Computed values

At the DFT-PBEsol level, Ge2Hg5Ni8Zn in Amm2 (remark: doubtful: the cell and its end members may not have kept one structure) shows a mixing energy relative to Ni4Zn3Ge and Ni4Hg3Ge in the I4/mmm structure of 28.65 meV/atom.